Q: What does B3LYP give for orthorhombic Si4Ge3Sn (space group Pmm2) (+3% (010) biaxial strain)?
A: The calculated minimum vertical band gap is 1.478 eV.

Task: estimate the r²SCAN+D3(BJ) result for trigonal V2Pt2Se7Te (space group P3m1) (ferromagnetic (10-10) sheets with alternating magnetization).
Answer: magnetic moment 0.0 μB per atom

Task: estimate the PET-OMat-S (machine-learned potential) result for monoclinic ScHfTi2N4 (space group P2/m).
Answer: wavenumber of the lowest-lying optical phonon at the Brillouin zone centre (negative if imaginary) 150.0 cm^-1

Task: estimate the r²SCAN result for BaGe7P10 (space group P1) (remark: doubtful).
Answer: mh* (harmonic average over directions) 0.667 m₀

Q: What does r²SCAN+D3(BJ) give for tetragonal GePb4C4Sn (space group I-4)?
A: The enthalpy of formation is 1.1 eV atom⁻¹.

Q: What does r²SCAN-L give for orthorhombic Hf4RhCu (space group Cmmm)?
A: The mean atomic volume is 19 Å³/atom.

Q: What does BEEF-vdW give for hexagonal Rh4Co5Ni (space group P-6m2) (+3% strain along the [11-20] axis, no transverse cell relaxation)?
A: The calculated band gap is 0.0 eV.

Task: estimate the HSE06+D3(BJ) result for triclinic C7H5Br2NO2 (space group P-1) (+3% strain along the [001] axis, no transverse cell relaxation).
Answer: calculated band gap 3.8 eV

Task: estimate the LDA result for anticotunnite lithium oxide (under 16 GPa).
Answer: calculated minimum vertical band gap 7.226 eV

Task: estimate the rev-vdW-DF2 result for skippenite (Bi2Se2Te) (space group R-3m).
Answer: mh* (harmonic average over directions) 0.176 m₀ and median photon energy hν for optical transitions 1.939 eV

Q: What does GW (G0W0@HSE06) give for tetragonal NaLiMoO4 (space group I-4)?
A: The calculated band gap is 8.0 eV.

Q: What does HISS give for C18H10Se4 (space group P-1)?
A: The calculated minimum vertical band gap is 1.420 eV and the mh* (harmonic average over directions) is 0.668 m₀.